When AlTaO3 in C2/m is calculated with a calculation of effective masses (r2SCAN on HSE06's structure, without spin-orbit coupling), the VB1–VB2 splitting at the VBM is 1.61 eV.
When Bi3AsTe6 in R3m is calculated with r2SCAN, the VB1–VB2 splitting at the VBM is 0.47 eV.
When AgPtPS2 in P21/c is calculated with a calculation of effective masses (r2SCAN on HSE06's structure, without spin-orbit coupling), the VB1–VB2 splitting at the VBM is 0.00 eV.
When K2ZnSiO4 in Pca21 is calculated with a calculation of effective masses (r2SCAN on HSE06's structure, without spin-orbit coupling), the VB1–VB2 splitting at the VBM is 0.03 eV.
We ran r2SCAN on Zn2Al2O5 in R3m and found that its VB1–VB2 splitting at the VBM is 0.00 eV, its minimum energy spacing between the highest and second-highest valence bands near the band edge is 0.00 eV and its energy separation between the VBM and the opposite-spin valence band edge is 0.00 eV.
We ran a calculation of effective masses (r2SCAN on HSE06's structure, without spin-orbit coupling) on enargite-type Cu3PS4 and found that its VB1–VB2 splitting at the VBM is 0.42 eV.
When BaCu2GeS4 in P3121 is calculated with a calculation of effective masses (r2SCAN on HSE06's structure, without spin-orbit coupling), the VB1–VB2 splitting at the VBM is 0.05 eV.
We ran r2SCAN+rVV10 on Ba16Sn7CS32 in P1 and found that its VB1–VB2 splitting at the VBM is 0.06 eV, its minimum energy spacing between the highest and second-highest valence bands near the band edge is 0.02 eV and its energy separation between the VBM and the opposite-spin valence band edge is 0.00 eV.
We ran r2SCAN on Ge3TeS2 in P3m1 and found that its VB1–VB2 splitting at the VBM is 2.21 eV.
When Ho12Si5S28 in P1 is calculated with a calculation of effective masses (r2SCAN on HSE06's structure, without spin-orbit coupling), the VB1–VB2 splitting at the VBM is 0.10 eV.
We ran r2SCAN on β-PbO and found that its VB1–VB2 splitting at the VBM is 0.39 eV.